DFT results

| crystal | symmetry | case | functional | unit-cell edge length a [Å] | lattice parameter c [Å] | ρ [g cm⁻³] | mean NN distance [Å] |
|---|---|---|---|---|---|---|---|
| Nb3Co8Pt | P3m1, no. 156 | under 12 GPa | PBEsol | 4.603 | 7.530 | 11.36 | 2.401 |
| ZrCoGe2 | P4/nmm, no. 129 | - | r2SCAN | 3.781 | 8.950 | 7.669 | 2.541 |